Calculated properties

Au$_2$Ga (space group No. 36) | r2SCAN meta-GGA | free-carrier plasma frequency 4.18 eV | root-mean-square Fermi velocity 8.49 ×10⁵ m/s | figure of merit ρ$_{0λ}$ 25.0 ×10⁻¹⁶ Ω m² | minimum plasma energy ħω_p 3.89 eV | maximum plasma energy ħω_p 4.39 eV | resistivity scaling figure of merit ρλ for the best axis 23.3 ×10⁻¹⁶ Ω m²
CsGdHgSe$_3$ (space group No. 63) | r2SCAN+rVV10 | electron effective mass for density of states calculations 0.30 m_e | effective density of states at the conduction band edge at 300 K 4.1e+18 per cm³ | energy separation to the next conduction band of the same spin 0.48 eV | hole effective mass 0.77 m_e | DOS effective mass m*$_{DOS}$ (holes) 1.1 m_e | valence band effective density of states N$_v$ at 300 K 3e+19 per cm³
ordered Ga$_{0.25}$Al$_{0.75}$N (space group No. 6) | r2SCAN meta-GGA | elastic modulus c$_{46}$ -1.4 GPa
Hf$_2$Mn$_3$Si (space group No. 12) | r2SCAN meta-GGA | net magnetization 0.21 T | spin polarization at the Fermi level -15 %
Ag4MnCl6F (space group F-43m) | HSE06 hybrid DFT | calculated band gap E$_g$ 0.00 eV
LiSr2CeSe4 (space group P2/m) | r2SCAN+rVV10 | E above hull 50 meV atom⁻¹ | cohesive energy 4.69 eV atom⁻¹ | density ρ 4.73 g/cm^3
C$_{12}$H$_8$Cl$_2$N$_2$O$_2$Os (space group No. 7) | r2SCAN+rVV10 | hole effective mass along the c axis 4.2 m_e | hole mass along the b-axis 25 m_e
ScAu4 (space group I4/m) | r2SCAN meta-GGA | Re(ε) at 633 nm -0.93 | imaginary permittivity ε″ at 633 nm 27